DFT results

Compound; Case; Theory; Remark; Result
homogeneous gas reaction in which Ir(CH₂CHCH₂)(CO)₃ oxidatively adds NH₃ to afford IrH(CH₂CHCH₂)(NH₂)(CO)₃; -; ωB97X-D3(BJ); -; "entropy change from separated reactants to the transition state on the singlet potential energy surface at 298 K and 1 bar -135.4 J/(mol K); zero-point energy correction to the activation enthalpy from separated reactants (singlet pathway) -4.7 kJ/mol"
gas-phase reaction Si(OCH3)3(CH2CH2CH3) + Si(OH)(CH3)(OSiH3)2 → Si(CH3)(OSiH3)2(OSi(OCH3)2(CH2CH2CH3)) + CH3OH; "second reactant: a molecular model of a silanol beside a methyl; surface modeled: a low-k organosilicate"; ωB97X-D3(BJ); -; "entropy change from separated reactants to the transition state on the singlet potential energy surface at 298 K and 1 bar -256.1 J/(mol K); zero-point energy correction to the activation enthalpy from separated reactants (singlet pathway) 2.9 kJ/mol"
the gas-phase reaction HfCl4 + C6H5OH → Hf(OC6H5)Cl3 + HCl; "second reactant: a molecular model of a phenolic hydroxyl; surface modeled: an oxidised carbon mask, or a resist"; ωB97X-D3(BJ); -; "entropy change from separated reactants to the transition state on the singlet potential energy surface at 298 K and 1 bar -155.3 J/(mol K); zero-point energy correction to the activation enthalpy from separated reactants (singlet pathway) -12.0 kJ/mol"
the gas-phase reaction HN(CH3)2 + cyclo[NHSiH2NHSiH2] → CH3N(CH3)SiH2NHSiH2NH2; "second reactant: a molecular model of a silazane ring of two Si; surface modeled: silicon nitride"; ωB97X-D3(BJ); a structure keeps a stray imaginary mode; "entropy change from separated reactants to the transition state on the singlet potential energy surface at 298 K and 1 bar -169.1 J/(mol K); zero-point energy correction to the activation enthalpy from separated reactants (singlet pathway) -1.1 kJ/mol"
gas-phase protolysis CoCp(CO)2 + CH3OH → Co(CH3O)(CO)2 + CpH; -; ωB97X-D3(BJ); -; "Δ‡S at 298 K and 1 bar (triplet path, vs. separated reactants) -134.5 J/(mol K); ZPE correction to ΔH‡ (triplet surface, relative to separated reactants) -16.7 kJ/mol"
gas-phase reaction Si(CH3)3(NHSi(CH3)3) + Si(OH)3(Si(OH)3) → Si(CH3)3(Si(OH)3) + Si(CH3)3(NHSi(OH)3); "second reactant: a molecular model of an oxygen vacancy, which is an Si-Si bond; surface modeled: silica"; ωB97X-D3(BJ); -; "entropy change from separated reactants to the transition state on the singlet potential energy surface at 298 K and 1 bar -259.1 J/(mol K); zero-point energy correction to the activation enthalpy from separated reactants (singlet pathway) 18.6 kJ/mol"
bimolecular gas-phase abstraction step NH₂ + SiHCl₃ → NH₃ + SiCl₃; -; ωB97X-D3(BJ); -; "entropy of the doublet transition state relative to the separated reactants at 298 K and 1 bar -121.7 J/(mol K); ZPE correction to the doublet barrier height measured from the isolated reactants 1.2 kJ/mol"
gas-phase reaction MoH2Cp2 + cyclo[OSiH2OSiH2OSiH2OSiH2] → MoH(OSiH2OSiH2OSiH2OSiH3)Cp2; "second reactant: a molecular model of a siloxane ring of four Si; surface modeled: silica"; ωB97X-D3(BJ); -; "entropy change from separated reactants to the transition state on the singlet potential energy surface at 298 K and 1 bar -200.6 J/(mol K); zero-point energy correction to the activation enthalpy from separated reactants (singlet pathway) 4.1 kJ/mol"
gas-phase reaction MoO2Br2 + SiH(OSiH3)3 → MoO2(Si(OSiH3)3)Br + HBr; "second reactant: a molecular model of a hydride; surface modeled: silica"; ωB97X-D3(BJ); another of the model's groups binds in the highest saddle, which may lie too low; "entropy change from separated reactants to the transition state on the singlet potential energy surface at 298 K and 1 bar -200.7 J/(mol K); zero-point energy correction to the activation enthalpy from separated reactants (singlet pathway) -4.0 kJ/mol"
the gas-phase reaction SiCl3(CH2CH2CH3) + Si(OH)(OSiH3)3 → Si(OSiH3)3(OSiCl2(CH2CH2CH3)) + HCl; "second reactant: a molecular model of a lone silanol; surface modeled: silica"; ωB97X-D3(BJ); -; "entropy change from separated reactants to the transition state on the singlet potential energy surface at 298 K and 1 bar -237.5 J/(mol K); zero-point energy correction to the activation enthalpy from separated reactants (singlet pathway) 2.7 kJ/mol"
protonolysis reaction MoCl₄(g) + CH₃OH(g) → Mo(CH₃O)Cl₃(g) + HCl(g); -; ωB97X-D3(BJ); -; "Δ‡S at 298 K and 1 bar (triplet path, vs. separated reactants) -146.4 J/(mol K); ZPE correction to ΔH‡ (triplet surface, relative to separated reactants) -9.2 kJ/mol"
the gas-phase ligand exchange ZrCl4 + Si2H6 → ZrHCl3 + SiH3SiH2Cl; -; ωB97X-D3(BJ); -; "entropy change from separated reactants to the transition state on the singlet potential energy surface at 298 K and 1 bar -161.6 J/(mol K); zero-point energy correction to the activation enthalpy from separated reactants (singlet pathway) 6.4 kJ/mol"
gas-phase reaction Ru(cymene) + Si(OH)(NH2)3 → RuH(OSi(NH2)3)(cymene); "second reactant: a molecular model of a silanol on nitride; surface modeled: silicon nitride; cymene: p-cymene"; ωB97X-D3(BJ) (ωB97X-V for some structures); another of the model's groups binds in the highest saddle, which may lie too low; "entropy change from separated reactants to the transition state on the singlet potential energy surface at 298 K and 1 bar -225.6 J/(mol K); zero-point energy correction to the activation enthalpy from separated reactants (singlet pathway) -0.5 kJ/mol"
the gas-phase reaction MoO2Br2 + SiH(NH2)3 → MoH(O)2Br + SiBr(NH2)3; "second reactant: a molecular model of a hydride on nitride; surface modeled: silicon nitride"; ωB97X-D3(BJ) (ωB97X-V for some structures); another of the model's groups binds in the highest saddle, which may lie too low; "entropy change from separated reactants to the transition state on the singlet potential energy surface at 298 K and 1 bar -200.6 J/(mol K); zero-point energy correction to the activation enthalpy from separated reactants (singlet pathway) 8.5 kJ/mol"
gas-phase reaction Hf(N(CH3)2)3Cp + C6H5OH → Hf(OC6H5)(N(CH3)2)3 + CpH; "second reactant: a molecular model of a phenolic hydroxyl; surface modeled: an oxidised carbon mask, or a resist"; ωB97X-D3(BJ); -; "entropy change from separated reactants to the transition state on the singlet potential energy surface at 298 K and 1 bar -196.8 J/(mol K); zero-point energy correction to the activation enthalpy from separated reactants (singlet pathway) -11.1 kJ/mol"
bimolecular gas-phase abstraction step CH₃ + Al(C₂H₅)₃ → CH₄ + Al(CH₃CH)(C₂H₅)₂; -; ωB97X-D3(BJ); -; "entropy of the doublet transition state relative to the separated reactants at 298 K and 1 bar -119.8 J/(mol K); ZPE correction to the doublet barrier height measured from the isolated reactants -2.5 kJ/mol"
gas-phase protolysis Ru(CH3)Cp(CO)2 + N2H4 → Ru(NH2NH)Cp(CO)2 + CH4; -; ωB97X-D3(BJ); -; "entropy change from separated reactants to the transition state on the singlet potential energy surface at 298 K and 1 bar -169.6 J/(mol K); zero-point energy correction to the activation enthalpy from separated reactants (singlet pathway) -10.5 kJ/mol"
the gas-phase ligand exchange IrF6 + Al(CH3)2Cl → IrClF5 + Al(CH3)2F; -; ωB97X-D3(BJ); -; "activation entropy at 298 K and 1 bar (from separated reactants, quartet path) -138.2 J/(mol K); zero-point contribution to the activation enthalpy (from separated reactants, quartet path) -4.3 kJ/mol"
gas-phase HI oxidative addition at the iridium center of [Ir(acac)(CO)₂] affording [IrH(acac)I(CO)₂]; acac: acetylacetonate; ωB97X-D3(BJ); -; "entropy change from separated reactants to the transition state on the singlet potential energy surface at 298 K and 1 bar -147.7 J/(mol K); zero-point energy correction to the activation enthalpy from separated reactants (singlet pathway) 3.2 kJ/mol"
the gas-phase oxidative addition PtCl2(CO) + CH3CH2I → Pt(C2H5)Cl2I(CO); -; ωB97X-D3(BJ); -; "entropy change from separated reactants to the transition state on the singlet potential energy surface at 298 K and 1 bar -176.9 J/(mol K); zero-point energy correction to the activation enthalpy from separated reactants (singlet pathway) -0.7 kJ/mol"
addition reaction MoO₂F₂ + H₂O → MoO(OH)₂F₂ in the gas phase; -; ωB97X-D3(BJ); -; "entropy change from separated reactants to the transition state on the singlet potential energy surface at 298 K and 1 bar -151.1 J/(mol K); zero-point energy correction to the activation enthalpy from separated reactants (singlet pathway) -0.3 kJ/mol"
reaction TiF₄(g) + SiH₃N(CH₃)₂(g) → Ti(N(CH₃)₂)F₃(g) + SiH₃F(g) (ligand exchange); -; ωB97X-D3(BJ); -; "entropy change from separated reactants to the transition state on the singlet potential energy surface at 298 K and 1 bar -182.3 J/(mol K); zero-point energy correction to the activation enthalpy from separated reactants (singlet pathway) 7.4 kJ/mol"
homogeneous gas reaction in which Pt(CH₂CHCH₂)₂ oxidatively adds NH₃ to afford PtH(CH₂CHCH₂)₂(NH₂); -; ωB97X-D3(BJ); -; "entropy change from separated reactants to the transition state on the singlet potential energy surface at 298 K and 1 bar -129.3 J/(mol K); zero-point energy correction to the activation enthalpy from separated reactants (singlet pathway) -5.0 kJ/mol"
gas-phase reaction HfCl4 + HOSiH2OSiH2OH → Hf(OSiH2OSiH2OH)Cl3 + HCl; "path: direct proton transfer from the second OH; second reactant: a molecular model of a pair of neighbouring silanols; surface modeled: silica"; ωB97X-D3(BJ); -; "entropy change from separated reactants to the transition state on the singlet potential energy surface at 298 K and 1 bar -203.1 J/(mol K); zero-point energy correction to the activation enthalpy from separated reactants (singlet pathway) -5.5 kJ/mol"
gas-phase protolysis Ir(MeCp)(cod) + HI → Ir(cod)I + MeCpH; MeCpH: 1-methylcyclopentadiene, cod: 1,5-cyclooctadiene; ωB97X-D3(BJ); -; "entropy change from separated reactants to the transition state on the singlet potential energy surface at 298 K and 1 bar -156.1 J/(mol K); zero-point energy correction to the activation enthalpy from separated reactants (singlet pathway) 11.5 kJ/mol"
gas-phase reaction HCl + cyclo[OSiH2OSiH2OSiH2] → HOSiH2OSiH2OSiH2Cl; "second reactant: a molecular model of a siloxane ring of three Si; surface modeled: silica"; ωB97X-D3(BJ); -; "entropy change from separated reactants to the transition state on the singlet potential energy surface at 298 K and 1 bar -133.8 J/(mol K); zero-point energy correction to the activation enthalpy from separated reactants (singlet pathway) 8.9 kJ/mol"
gas-phase reaction Si(CH3)2(N(CH3)2)2 + C6H5OH → Si(CH3)2(OC6H5)(N(CH3)2) + HN(CH3)2; "second reactant: a molecular model of a phenolic hydroxyl; surface modeled: an oxidised carbon mask, or a resist"; ωB97X-D3(BJ); -; "entropy change from separated reactants to the transition state on the singlet potential energy surface at 298 K and 1 bar -206.3 J/(mol K); zero-point energy correction to the activation enthalpy from separated reactants (singlet pathway) 10.2 kJ/mol"
gas-phase reaction H2O + SiCl(OSiH3)3 → HCl + Si(OH)(OSiH3)3; "second reactant: a molecular model of a chloride; surface modeled: silica"; ωB97X-D3(BJ); -; "entropy change from separated reactants to the transition state on the singlet potential energy surface at 298 K and 1 bar -192.0 J/(mol K); zero-point energy correction to the activation enthalpy from separated reactants (singlet pathway) 12.1 kJ/mol"
bimolecular gas-phase abstraction step SiH₃ + ScBr₃ → SiH₃Br + ScBr₂; -; ωB97X-D3(BJ); -; "entropy of the doublet transition state relative to the separated reactants at 298 K and 1 bar -149.3 J/(mol K); ZPE correction to the doublet barrier height measured from the isolated reactants 7.0 kJ/mol"
silyl-transfer reaction MoOCl₃ + Si₂H₆ → MoO(SiH₃)Cl₂ + SiH₃Cl in the gas phase; -; ωB97X-D3(BJ); -; "entropy of the doublet transition state relative to the separated reactants at 298 K and 1 bar -188.6 J/(mol K); ZPE correction to the doublet barrier height measured from the isolated reactants 9.8 kJ/mol"
silyl-transfer reaction SiF₄ + SiH₄ → SiH₃SiF₃ + HF in the gas phase; -; ωB97X-D3(BJ); -; "entropy change from separated reactants to the transition state on the singlet potential energy surface at 298 K and 1 bar -123.9 J/(mol K); zero-point energy correction to the activation enthalpy from separated reactants (singlet pathway) -1.8 kJ/mol"
the gas-phase silylation Ta(CH3)3Cl2 + SiH4 → Ta(SiH3)(CH3)2Cl2 + CH4; -; ωB97X-D3(BJ); -; "entropy change from separated reactants to the transition state on the singlet potential energy surface at 298 K and 1 bar -158.2 J/(mol K); zero-point energy correction to the activation enthalpy from separated reactants (singlet pathway) 10.8 kJ/mol"